Computed values

[LAK] LuYCl₂Br₄ [C2] (remark: doubtful: it includes the strain energy of another functional's geometry): energy of mixing from YClBr2 and LuClBr2 in the C2/m structure = 0.527 meV/atom